Pt2SnO6 in C2/m, (001) surface by r²SCAN => surface energy γ 1.10 J/m2
MgZn2As2 in Ibca by HSE06 => calculated smallest direct band-gap energy E<sub>g</sub>,dir 1.26 eV
AlGaOs2FeSi3 in P-1, triclinic by HSE06 => calculated smallest direct band-gap energy E<sub>g</sub>,dir 1.00 eV
Ca3Mg3Al4C4O4 in R-3m, temperature: 300, grain: 20 by Boltzmann equation in r²SCAN => direction-averaged lattice contribution to the thermal conductivity at room temperature from Boltzmann transport theory at the r2SCAN level 6.36 W/m-K, lattice contribution to the thermal conductivity along the least conducting axis at room temperature, calculated by solving the BTE with the r²SCAN functional 5.45 W/m-K, ratio of maximum to minimum directional lattice thermal conductivity at room temperature from the Boltzmann transport equation with the r2SCAN functional 1.25, r2SCAN Boltzmann-equation mean phonon linewidth relative to frequency at room temperature 2.41 %, ratio of coherence conductivity κ<sub>c</sub> to total lattice thermal conductivity κ<sub>L</sub> at room temperature (BTE with the r2SCAN functional) 13.21 %, direction-averaged κ<sub>L</sub> (r2SCAN, 300 K, 20 nm grains) 4.2 W/m-K
Sb<sub>4</sub>Te<sub>3</sub> in No. 166 by r²SCAN+D4 => V/N 31.2 Å³ per atom
Na2SnGeBr6 in R3 by DD-r²SCANH with spin-orbit coupling => bandgap difference (lowest direct − fundamental, DD-r2SCANH) 0.00 eV
RhCuAl<sub>2</sub> in No. 225 by r²SCAN => calculated band gap E<sub>g</sub> 0.00 eV
MgGa<sub>3</sub>ZrN<sub>5</sub> in No. 160 by r²SCAN => density 5.69 g/cc, atomization energy per atom 4.96 eV per atom